Relaxed structures from a DFT study of the reaction O-H* + [Cu(iPr-amd)]2 → O-Cu2(iPr-amd)* + HiPr-amd (first ligand exchange; iPr-amd = N,N'-diisopropylacetamidinato) on hydroxylated α-Al2O3(0001), with 15.3 bridging OH per nm²

They can include metastable forms and reference structures, such as a clean host or a free molecule. Learned potentials proposed many of the starting structures, and made any amorphous part.

A slab (Al49C16Cu2H55N4O84), relaxed in r2SCAN+rVV10 with the first 35 atoms held:
210
Lattice="12.5758 0 0 -6.2879 10.891 0 0 0 25" pbc="T T F"
Al 0.001 0 6
Al 8.085 1.556 6
Al 3.594 3.112 6
Al -0.897 4.668 6
Al 7.187 6.224 6
Al 2.696 7.78 6
Al -1.796 9.335 6
O 11.002 0.59 6.137
O 1.299 1.069 6.137
O 3.871 1.453 6.137
O 6.511 2.146 6.137
O 9.383 2.625 6.137
O -0.621 3.009 6.137
O 2.019 3.702 6.137
O 4.892 4.181 6.137
O 7.464 4.565 6.137
O -2.472 5.258 6.137
O 0.401 5.737 6.137
O 2.972 6.121 6.137
O 5.612 6.814 6.137
O -4.091 7.293 6.137
O -1.519 7.677 6.137
O 1.121 8.369 6.137
O 3.994 8.848 6.137
O 6.565 9.233 6.137
O -3.37 9.925 6.137
O -0.498 10.404 6.137
O 2.074 10.789 6.137
Al 5.391 1.038 7.002
Al 0.899 2.594 7.002
Al 8.984 4.149 7.002
Al 4.492 5.705 7.002
Al 0.001 7.261 7.002
Al -4.491 8.817 7.002
Al 3.594 10.373 7.002
Al 2.695 0.519 7.28
Al 10.78 2.075 7.281
Al 6.288 3.631 7.281
Al 1.797 5.187 7.28
Al -2.694 6.742 7.281
Al 5.39 8.298 7.28
Al 0.899 9.854 7.281
O 4.275 0.065 8.28
O 6.789 0.56 8.279
O 9.597 0.933 8.279
O -0.216 1.622 8.279
O 2.298 2.115 8.276
O 5.107 2.487 8.279
O 7.868 3.177 8.283
O 10.382 3.672 8.281
O 0.614 4.045 8.279
O 3.377 4.733 8.277
O 5.891 5.226 8.276
O 8.7 5.6 8.281
O -1.115 6.289 8.283
O 1.397 6.783 8.278
O 4.208 7.156 8.277
O 6.972 7.844 8.279
O -3.091 8.338 8.279
O -0.284 8.712 8.279
O 2.478 9.4 8.281
O 4.992 9.894 8.277
O -4.774 10.267 8.278
Al 3.594 3.112 9.149
Al 7.186 6.222 9.15
Al -1.795 9.335 9.148
Al -6.286 10.89 9.147
Al 8.086 1.555 9.152
Al -0.896 4.667 9.156
Al 2.697 7.776 9.15
Al 5.385 1.041 9.611
Al 0.898 2.594 9.61
Al 8.981 4.152 9.614
Al 4.489 5.704 9.611
Al -0.002 7.261 9.612
Al -4.493 8.816 9.611
Al 3.592 10.372 9.609
O 8.362 0.123 10.464
O 11.185 0.477 10.462
O 1.114 0.962 10.462
O 3.867 1.675 10.465
O 6.691 2.032 10.478
O 9.197 2.522 10.469
O -0.619 3.234 10.466
O 2.202 3.592 10.461
O 4.704 4.072 10.456
O 7.461 4.786 10.467
O -2.287 5.145 10.478
O 0.212 5.635 10.471
O 2.966 6.343 10.456
O 5.8 6.702 10.458
O 8.301 7.187 10.469
O -1.519 7.9 10.468
O 1.301 8.257 10.472
O 3.804 8.741 10.463
O 6.563 9.453 10.46
O -3.187 9.813 10.469
O -0.682 10.301 10.462
Al 2.694 0.519 11.394
Al 10.785 2.074 11.382
Al 6.281 3.627 11.395
Al 1.798 5.185 11.391
Al -2.693 6.74 11.392
Al 5.389 8.292 11.385
Al 0.9 9.854 11.378
Al 12.555 0.011 11.714
Al 8.065 1.582 11.725
Al 3.568 3.13 11.715
Al -0.911 4.689 11.734
Al 7.165 6.238 11.718
Al 2.672 7.793 11.722
Al -1.818 9.356 11.713
O 4.219 7.315 12.545
O 6.956 0.439 12.625
H 4.815 0.627 12.641
O 9.609 1.101 12.572
O -0.413 1.539 12.611
O 2.434 2.006 12.599
H 0.347 2.147 12.605
O 5.102 2.664 12.584
O 7.662 3.1 12.636
O -2.034 3.552 12.62
O 0.631 4.224 12.578
O 3.175 4.652 12.619
O 6.016 5.115 12.579
H 3.93 5.265 12.639
O 8.704 5.767 12.574
O -1.317 6.213 12.643
O 1.56 6.667 12.62
O 6.761 7.761 12.625
O -2.94 8.226 12.616
O -0.28 8.892 12.58
O 2.28 9.326 12.623
O 5.135 9.779 12.596
H 3.037 9.938 12.616
O -4.771 10.434 12.57
O -2.207 10.881 12.617
H 8.404 3.728 12.652
H -0.558 6.822 12.659
H 7.512 8.379 12.656
H 7.413 0.129 13.411
H -1.621 3.259 13.436
H 1.968 6.376 13.443
H -2.529 7.936 13.434
H 5.491 9.491 13.439
H 9.786 1.373 13.472
H 2.779 1.802 13.473
H 5.188 3.005 13.478
H 0.847 4.486 13.479
H 6.267 4.84 13.463
H 8.843 6.04 13.481
H 4.38 7.478 13.475
H -0.167 9.257 13.458
H -4.634 10.72 13.473
H 3.517 8.946 14.616
H 3.239 0.151 14.705
H 0.149 2.72 14.687
H 6.598 6.445 14.694
H 7.558 4.129 15.138
H -0.858 5.009 15.089
H 0.751 8.112 15.086
H 5.932 1.014 15.155
H -0.51 6.896 15.244
H 7.184 2.239 15.269
H 1.829 0.971 15.443
H 4.9 8.165 15.436
C 2.732 0.382 15.646
H -1.357 2.684 15.618
C -0.315 3.017 15.628
C 3.984 8.751 15.582
C 7.017 6.131 15.652
H 8.062 6.454 15.684
C 0.374 7.311 15.722
C 6.308 1.833 15.77
N 5.53 4.186 15.778
N 1.157 4.961 15.768
C 5.227 2.885 15.9
Cu 2.534 3.695 15.879
C -0.248 4.52 15.863
C 6.933 4.629 15.894
Cu 4.152 5.455 15.858
C 1.456 6.263 15.861
N 3.958 2.498 16.044
N 2.726 6.657 15.986
H 4.272 9.709 16.022
H -3.865 10.332 16.108
H 0.191 2.486 16.441
H 6.487 6.665 16.448
C 3.027 8.002 16.497
C 3.655 1.161 16.574
H 2.11 8.593 16.566
H 4.575 0.582 16.687
H 6.613 1.424 16.736
H 0.082 7.741 16.682
C -0.835 4.82 17.242
C 7.492 4.338 17.288
H -1.831 4.382 17.334
H 8.488 4.772 17.397
H -0.916 5.887 17.444
H 7.563 3.272 17.5
H 2.104 1.882 17.899
H 4.525 7.296 17.89
C 3.596 7.875 17.91
C 3.038 1.315 17.963
H -0.194 4.376 18.009
H 6.838 4.791 18.037
H 3.811 8.859 18.333
H 2.821 0.338 18.403
H 3.711 1.86 18.627
H 2.895 7.354 18.565

A slab (Al49C16Cu2H55N4O84), relaxed in r2SCAN+rVV10 with the first 35 atoms held:
210
Lattice="12.5758 0 0 -6.2879 10.891 0 0 0 25" pbc="T T F"
Al 0.001 0 6
Al 8.085 1.556 6
Al 3.594 3.112 6
Al -0.897 4.668 6
Al 7.187 6.224 6
Al 2.696 7.78 6
Al -1.796 9.335 6
O 11.002 0.59 6.137
O 1.299 1.069 6.137
O 3.871 1.453 6.137
O 6.511 2.146 6.137
O 9.383 2.625 6.137
O -0.621 3.009 6.137
O 2.019 3.702 6.137
O 4.892 4.181 6.137
O 7.464 4.565 6.137
O -2.472 5.258 6.137
O 0.401 5.737 6.137
O 2.972 6.121 6.137
O 5.612 6.814 6.137
O -4.091 7.293 6.137
O -1.519 7.677 6.137
O 1.121 8.369 6.137
O 3.994 8.848 6.137
O 6.565 9.233 6.137
O -3.37 9.925 6.137
O -0.498 10.404 6.137
O 2.074 10.789 6.137
Al 5.391 1.038 7.002
Al 0.899 2.594 7.002
Al 8.984 4.149 7.002
Al 4.492 5.705 7.002
Al 0.001 7.261 7.002
Al -4.491 8.817 7.002
Al 3.594 10.373 7.002
Al 2.695 0.52 7.28
Al 10.78 2.075 7.28
Al 6.288 3.631 7.28
Al 1.798 5.187 7.281
Al -2.694 6.743 7.28
Al 5.39 8.298 7.281
Al 0.899 9.854 7.281
O 4.276 0.065 8.281
O 6.789 0.558 8.278
O 9.598 0.932 8.278
O -0.216 1.621 8.281
O 2.298 2.114 8.276
O 5.106 2.487 8.278
O 7.868 3.177 8.281
O 10.381 3.671 8.277
O 0.614 4.045 8.277
O 3.377 4.734 8.277
O 5.891 5.227 8.275
O 8.699 5.601 8.279
O -1.115 6.289 8.281
O 1.398 6.783 8.279
O 4.207 7.157 8.279
O 6.971 7.847 8.279
O -3.091 8.339 8.278
O -0.282 8.712 8.279
O 2.479 9.399 8.284
O 4.992 9.893 8.28
O -4.774 10.269 8.28
Al 8.086 1.554 9.149
Al 3.594 3.112 9.149
Al -0.897 4.665 9.149
Al 7.185 6.224 9.148
Al -1.794 9.334 9.148
Al 0.001 -0.001 9.152
Al 2.697 7.775 9.158
Al 5.387 1.04 9.61
Al 0.899 2.595 9.61
Al 8.978 4.152 9.61
Al 4.489 5.706 9.613
Al 0 7.26 9.61
Al -4.494 8.82 9.611
Al 3.592 10.369 9.612
O 8.363 0.121 10.465
O 11.184 0.477 10.467
O 1.113 0.967 10.469
O 3.869 1.673 10.464
O 6.694 2.03 10.469
O 9.198 2.521 10.463
O -0.625 3.233 10.459
O 2.208 3.589 10.458
O 4.707 4.073 10.458
O 7.461 4.79 10.466
O -2.289 5.145 10.468
O 0.214 5.63 10.465
O 2.965 6.341 10.461
O 5.801 6.706 10.457
O 8.302 7.189 10.463
O -1.518 7.903 10.464
O 1.301 8.253 10.478
O 3.803 8.739 10.474
O 6.565 9.459 10.466
O -3.188 9.814 10.473
O -0.682 10.301 10.466
Al 2.695 0.521 11.397
Al 10.778 2.076 11.38
Al 6.286 3.628 11.393
Al 1.801 5.181 11.386
Al -2.693 6.743 11.38
Al 5.388 8.298 11.39
Al 0.903 9.852 11.381
Al 12.554 0.021 11.722
Al 8.063 1.579 11.717
Al 3.58 3.129 11.717
Al -0.914 4.688 11.719
Al 7.168 6.244 11.715
Al 2.671 7.786 11.741
Al -1.817 9.356 11.716
O 6.954 0.441 12.625
H 4.815 0.624 12.623
O 9.603 1.11 12.575
O -0.421 1.553 12.615
O 2.453 2.005 12.607
H 0.325 2.178 12.599
O 5.117 2.664 12.574
O 7.664 3.103 12.613
O -2.036 3.562 12.618
H 8.413 3.723 12.634
O 0.632 4.198 12.551
O 3.172 4.645 12.622
O 6.014 5.129 12.581
H 3.927 5.257 12.642
O 8.708 5.773 12.568
O -1.313 6.22 12.614
O 1.549 6.655 12.623
H -0.558 6.834 12.627
O 4.222 7.33 12.554
O 6.768 7.772 12.611
O -2.938 8.226 12.615
H 7.52 8.389 12.645
O -0.28 8.888 12.584
O 2.273 9.323 12.629
O 5.137 9.788 12.608
H 3.044 9.916 12.646
O -4.772 10.443 12.585
O -2.211 10.88 12.623
H 7.415 0.121 13.405
H -1.619 3.272 13.434
H -2.524 7.924 13.427
H 5.513 9.471 13.432
H 9.763 1.408 13.47
H 2.835 1.82 13.471
H 5.264 2.924 13.49
H 0.854 4.395 13.462
H 6.252 4.866 13.475
H 8.88 6.032 13.473
H 1.887 6.357 13.477
H 4.428 7.302 13.489
H -0.152 9.229 13.47
H -4.627 10.759 13.478
H -0.384 5.519 14.591
H 0.995 1.935 14.676
H 7.708 4.484 14.722
H 4.659 0.202 14.801
H 6.84 6.896 14.788
H 1.804 8.42 15.004
H 7.341 2.058 15.122
H 5.099 8.607 15.335
H 2.794 0.346 15.55
H 6.239 0.582 15.474
C 5.172 0.666 15.647
C -0.208 5.253 15.633
H 3.309 9.059 15.618
C 1.067 1.583 15.705
N 5.613 3.109 15.739
H 8.968 3.716 15.673
C 7.914 4.008 15.678
Cu 2.756 4.117 15.738
H 0.123 4.212 15.695
H 0.427 0.702 15.805
C 4.722 2.105 15.756
N 3.408 2.358 15.79
Cu 5.032 4.9 15.787
N 2.178 5.903 15.798
N 4.379 6.669 15.817
C 3.062 6.909 15.832
C 6.743 7.344 15.777
H 7.414 8.207 15.816
C 2.532 8.327 15.812
C 7.048 2.78 15.894
H 0.514 7.195 16.042
C 5.316 7.79 16.038
C 2.495 1.244 16.106
H -1.168 5.328 16.151
C 0.811 6.172 16.287
H 0.669 2.356 16.368
H 4.929 0.095 16.543
H 7.766 4.728 16.485
H 7.058 6.634 16.544
H 2.045 8.588 16.753
C 7.34 2.225 17.289
H 8.407 2.012 17.401
H 6.788 1.312 17.505
C 5.215 8.324 17.467
C 2.526 0.932 17.604
H 5.946 9.12 17.63
H 4.226 8.719 17.699
H 1.864 0.094 17.84
C 0.789 6.011 17.807
H 3.528 0.688 17.959
H 7.06 2.97 18.038
H 1.044 4.98 18.071
H 2.182 1.809 18.158
H -0.198 6.241 18.214
H 5.428 7.513 18.167
H 1.524 6.664 18.283

A slab (Al49C16Cu2H55N4O84), relaxed in r2SCAN+rVV10 with the first 35 atoms held:
210
Lattice="12.5758 0 0 -6.2879 10.891 0 0 0 25" pbc="T T F"
Al 0.001 0 6
Al 8.085 1.556 6
Al 3.594 3.112 6
Al -0.897 4.668 6
Al 7.187 6.224 6
Al 2.696 7.78 6
Al -1.796 9.335 6
O 11.002 0.59 6.137
O 1.299 1.069 6.137
O 3.871 1.453 6.137
O 6.511 2.146 6.137
O 9.383 2.625 6.137
O -0.621 3.009 6.137
O 2.019 3.702 6.137
O 4.892 4.181 6.137
O 7.464 4.565 6.137
O -2.472 5.258 6.137
O 0.401 5.737 6.137
O 2.972 6.121 6.137
O 5.612 6.814 6.137
O -4.091 7.293 6.137
O -1.519 7.677 6.137
O 1.121 8.369 6.137
O 3.994 8.848 6.137
O 6.565 9.233 6.137
O -3.37 9.925 6.137
O -0.498 10.404 6.137
O 2.074 10.789 6.137
Al 5.391 1.038 7.002
Al 0.899 2.594 7.002
Al 8.984 4.149 7.002
Al 4.492 5.705 7.002
Al 0.001 7.261 7.002
Al -4.491 8.817 7.002
Al 3.594 10.373 7.002
Al 2.695 0.519 7.281
Al 10.78 2.075 7.28
Al 6.288 3.631 7.28
Al 1.797 5.187 7.28
Al -2.694 6.743 7.281
Al 5.39 8.298 7.281
Al 0.899 9.854 7.281
O 4.275 0.065 8.281
O 6.788 0.559 8.279
O 9.598 0.932 8.278
O -0.215 1.621 8.28
O 2.298 2.115 8.277
O 5.106 2.488 8.278
O 7.867 3.176 8.28
O 10.381 3.671 8.279
O 0.614 4.045 8.277
O 3.376 4.734 8.276
O 5.891 5.227 8.275
O 8.7 5.601 8.279
O -1.115 6.289 8.282
O 1.397 6.783 8.278
O 4.207 7.157 8.279
O 6.972 7.845 8.28
O -3.092 8.339 8.28
O -0.284 8.712 8.28
O 2.478 9.4 8.281
O 4.993 9.894 8.278
O -4.773 10.268 8.28
Al 8.086 1.554 9.15
Al 3.594 3.114 9.146
Al 7.186 6.222 9.148
Al -0.896 4.666 9.15
Al 2.695 7.777 9.153
Al -1.795 9.334 9.152
Al -6.285 10.889 9.152
Al 5.385 1.038 9.61
Al 0.898 2.594 9.611
Al 8.98 4.15 9.611
Al 4.487 5.708 9.611
Al -0.002 7.26 9.612
Al -4.492 8.819 9.613
Al 3.592 10.371 9.61
O 8.361 0.12 10.463
O 11.186 0.477 10.466
O 1.114 0.965 10.468
O 3.869 1.675 10.466
O 6.689 2.032 10.475
O 9.193 2.517 10.462
O -0.622 3.232 10.459
O 2.202 3.594 10.46
O 4.704 4.077 10.454
O 7.464 4.786 10.462
O -2.289 5.147 10.469
O 0.213 5.632 10.471
O 2.963 6.343 10.46
O 5.801 6.703 10.461
O 8.301 7.189 10.468
O -1.52 7.9 10.467
O 1.302 8.256 10.472
O 3.804 8.742 10.467
O 6.565 9.455 10.465
O -3.185 9.814 10.473
O -0.684 10.3 10.467
Al 2.696 0.521 11.4
Al 10.779 2.071 11.378
Al 6.282 3.628 11.385
Al 1.796 5.184 11.397
Al -2.693 6.741 11.387
Al 5.39 8.295 11.388
Al 0.9 9.851 11.381
Al 12.558 0.02 11.723
Al 8.062 1.577 11.721
Al 3.569 3.134 11.709
Al -0.917 4.684 11.721
Al 7.166 6.241 11.716
Al 2.672 7.791 11.727
Al -1.817 9.357 11.722
O 4.221 7.31 12.544
O 6.946 0.438 12.613
H 4.819 0.62 12.639
O 9.603 1.097 12.569
O -0.422 1.546 12.625
O 2.443 2.008 12.598
H 0.323 2.172 12.628
O 5.101 2.68 12.586
O 7.664 3.098 12.631
O 10.52 3.55 12.586
H 8.418 3.713 12.644
O 0.62 4.213 12.573
O 3.169 4.65 12.622
O 6.032 5.11 12.589
O 8.704 5.77 12.574
O -1.318 6.209 12.632
O 1.552 6.667 12.626
H -0.555 6.814 12.649
O 6.762 7.758 12.634
O -2.937 8.224 12.619
O -0.276 8.88 12.574
O 2.278 9.323 12.63
O 5.141 9.78 12.601
H 3.032 9.938 12.627
O -4.765 10.433 12.571
O -2.21 10.88 12.635
H 3.917 5.271 12.652
H 7.511 8.378 12.661
H 7.373 0.134 13.418
H -1.678 3.27 13.423
H 6.394 4.804 13.423
H -2.522 7.927 13.433
H 5.502 9.492 13.442
H 9.778 1.366 13.471
H 2.809 1.833 13.47
H 5.163 3.084 13.457
H 0.807 4.441 13.486
H 8.838 6.058 13.477
H 1.933 6.39 13.466
H 4.393 7.468 13.471
H -0.12 9.168 13.473
H -4.603 10.702 13.474
H 1.148 1.409 14.739
H -1.243 4.929 14.671
H 3.628 8.896 14.655
H 5.229 0.767 14.83
H 6.487 6.086 14.871
H 6.598 1.834 15.065
H 7.174 3.644 15.113
H 3.414 0.355 15.244
H -0.63 3.352 15.232
H 5.017 8.012 15.359
C 5.671 1.488 15.516
C -1.156 4.267 15.536
H -0.425 7.304 15.59
H 0.903 8.455 15.594
C 4.176 8.683 15.575
C 1.418 0.955 15.695
C 4.716 2.635 15.746
H -5.216 10.807 15.698
N 3.403 2.392 15.837
N 5.173 3.896 15.788
C 6.897 5.649 15.784
H 7.977 5.825 15.793
H -2.163 3.988 15.861
C 6.622 4.153 15.916
H 4.591 9.623 15.949
C 2.917 1.008 15.975
Cu 2.177 3.787 16.042
Cu 3.994 5.345 15.954
C 0.458 7.625 16.142
C 1.45 6.481 16.222
N 2.761 6.738 16.168
N 1.004 5.224 16.258
H 5.909 0.969 16.445
H 0.868 1.485 16.478
H 6.468 6.188 16.634
C 3.255 8.051 16.606
C -0.383 4.946 16.655
H 2.417 8.735 16.763
H -0.895 5.878 16.906
H 0.138 7.991 17.12
C 7.159 3.683 17.269
C 3.174 0.468 17.383
H 7.061 2.608 17.404
H 8.216 3.941 17.373
H -3.489 10.338 17.479
H 4.233 0.466 17.638
H 0.121 3.138 17.736
C -0.373 4.095 17.924
H 4.817 7.225 17.858
C 3.955 7.891 17.956
H 2.655 1.097 18.111
H 6.604 4.179 18.07
H -1.393 3.896 18.261
H 4.304 8.857 18.329
H 0.171 4.599 18.724
H 3.279 7.452 18.691

A slab (Al49C16Cu2H55N4O84), relaxed in r2SCAN+rVV10 with the first 35 atoms held:
210
Lattice="12.5758 0 0 -6.2879 10.891 0 0 0 25" pbc="T T F"
Al 0.001 0 6
Al 8.085 1.556 6
Al 3.594 3.112 6
Al -0.897 4.668 6
Al 7.187 6.224 6
Al 2.696 7.78 6
Al -1.796 9.335 6
O 11.002 0.59 6.137
O 1.299 1.069 6.137
O 3.871 1.453 6.137
O 6.511 2.146 6.137
O 9.383 2.625 6.137
O -0.621 3.009 6.137
O 2.019 3.702 6.137
O 4.892 4.181 6.137
O 7.464 4.565 6.137
O -2.472 5.258 6.137
O 0.401 5.737 6.137
O 2.972 6.121 6.137
O 5.612 6.814 6.137
O -4.091 7.293 6.137
O -1.519 7.677 6.137
O 1.121 8.369 6.137
O 3.994 8.848 6.137
O 6.565 9.233 6.137
O -3.37 9.925 6.137
O -0.498 10.404 6.137
O 2.074 10.788 6.137
Al 5.39 1.038 7.002
Al 0.899 2.594 7.002
Al 8.984 4.149 7.002
Al 4.492 5.705 7.002
Al 0.001 7.261 7.002
Al -4.49 8.817 7.002
Al 3.594 10.373 7.002
Al 2.696 0.52 7.282
Al 10.78 2.075 7.28
Al 6.288 3.631 7.282
Al 1.798 5.186 7.281
Al -2.695 6.743 7.281
Al 5.391 8.298 7.281
Al 0.898 9.854 7.281
O 4.275 0.065 8.282
O 6.789 0.559 8.279
O 9.597 0.932 8.278
O -0.216 1.621 8.28
O 2.298 2.114 8.277
O 5.106 2.487 8.28
O 7.866 3.177 8.282
O 10.381 3.671 8.278
O 0.615 4.045 8.277
O 3.378 4.733 8.278
O 5.891 5.226 8.277
O 8.698 5.601 8.28
O -1.115 6.289 8.282
O 1.397 6.783 8.279
O 4.208 7.156 8.277
O 6.971 7.846 8.28
O -3.091 8.339 8.279
O -0.283 8.713 8.281
O 2.478 9.4 8.28
O 4.992 9.895 8.277
O -4.773 10.268 8.28
Al 8.085 1.555 9.15
Al 7.185 6.223 9.15
Al 2.698 7.776 9.149
Al 0.003 -0.001 9.15
Al 3.594 3.111 9.153
Al -0.897 4.665 9.15
Al -1.796 9.335 9.152
Al 5.385 1.04 9.614
Al 0.899 2.594 9.611
Al 8.977 4.152 9.612
Al 4.489 5.702 9.613
Al -0.003 7.26 9.611
Al -4.493 8.82 9.613
Al 3.591 10.372 9.608
O 8.362 0.118 10.463
O 11.184 0.476 10.466
O 1.113 0.964 10.467
O 3.868 1.673 10.47
O 6.691 2.029 10.477
O 9.195 2.518 10.459
O -0.622 3.234 10.458
O 2.205 3.591 10.461
O 4.706 4.071 10.463
O 7.459 4.788 10.468
O -2.289 5.148 10.469
O 0.213 5.632 10.468
O 2.967 6.342 10.457
O 5.797 6.705 10.46
O 8.3 7.189 10.466
O -1.518 7.902 10.468
O 1.302 8.256 10.473
O 3.803 8.744 10.463
O 6.562 9.456 10.463
O -3.185 9.814 10.473
O -0.682 10.302 10.47
Al 2.695 0.52 11.405
Al 10.779 2.075 11.376
Al 6.283 3.627 11.403
Al 1.798 5.179 11.391
Al -2.694 6.743 11.387
Al 5.388 8.296 11.381
Al 0.901 9.851 11.379
Al 12.552 0.021 11.72
Al 8.064 1.575 11.719
Al 3.576 3.127 11.723
Al -0.915 4.687 11.721
Al 7.164 6.241 11.72
Al 2.668 7.788 11.718
Al -1.815 9.359 11.722
O 4.214 7.323 12.547
O 6.97 0.43 12.634
O 9.608 1.101 12.568
O -0.421 1.553 12.614
O 2.44 2.006 12.601
H 0.325 2.179 12.608
O 5.112 2.665 12.59
O 7.672 3.1 12.617
O -2.054 3.556 12.591
H 8.426 3.715 12.619
O 0.622 4.213 12.571
O 3.172 4.649 12.624
O 6.016 5.124 12.587
O 8.705 5.772 12.572
O -1.316 6.214 12.63
O 1.559 6.658 12.621
H -0.555 6.82 12.644
O 6.766 7.766 12.621
O -2.94 8.226 12.615
H 7.519 8.382 12.642
O -0.275 8.885 12.581
O 2.283 9.315 12.636
O 5.141 9.78 12.614
H 3.05 9.916 12.638
O -4.773 10.43 12.567
O -2.219 10.873 12.64
H 4.798 0.624 12.671
H 3.926 5.264 12.652
H 7.462 0.089 13.386
H -1.673 3.278 13.428
H 1.975 6.347 13.432
H -2.534 7.929 13.433
H 5.543 9.476 13.432
H 9.779 1.378 13.467
H 2.77 1.847 13.493
H 5.218 2.965 13.501
H 0.813 4.439 13.485
H 6.284 4.879 13.475
H 8.849 6.033 13.481
H 4.336 7.567 13.463
H -0.132 9.214 13.468
H -4.607 10.698 13.47
H 7.615 4.21 14.642
H 0.85 1.37 14.65
H -1.172 4.945 14.668
H 5.582 7.111 14.782
H 6.178 0.985 14.931
H 2.954 0.01 15.108
H 0.089 7.32 15.13
H 3.406 8.44 15.073
H -0.582 3.384 15.296
H 1.481 8.388 15.25
H -1.469 10.864 15.389
C 1.064 0.88 15.601
C -1.03 4.347 15.571
H -5.721 10.796 15.599
C 5.405 0.837 15.687
N 3.229 2.013 15.737
C 7.361 4.452 15.674
H 6.801 5.39 15.712
C 5.3 7.648 15.69
H 5.771 8.634 15.652
C 4.561 2.087 15.761
N 5.18 3.281 15.778
Cu 4.208 4.896 15.778
N 3.161 6.463 15.819
C 0.947 7.583 15.751
C 2.555 0.706 15.86
Cu 2.213 3.578 15.877
C 1.831 6.362 15.906
C 3.795 7.793 15.876
H -2.011 4.151 16.013
N 1.252 5.165 16.042
H 7.085 2.396 16.066
H 8.294 4.602 16.221
C 6.56 3.324 16.304
H 0.611 1.478 16.398
H 5.723 7.113 16.545
H 5.891 0.618 16.64
C -0.122 5.067 16.556
H -0.532 6.065 16.725
H 0.575 7.955 16.708
C 3.557 8.485 17.221
C 2.746 0.108 17.253
H 4.102 9.431 17.261
H -4.092 10.059 17.344
H 2.506 8.696 17.407
H -2.496 10.804 17.484
H 0.301 3.344 17.798
C 6.507 3.473 17.824
C -0.093 4.359 17.909
H 2.359 0.807 18
H 3.922 7.842 18.025
H 6.021 4.418 18.086
H 5.927 2.667 18.277
H 7.511 3.466 18.256
H -1.098 4.294 18.334
H 0.553 4.89 18.61
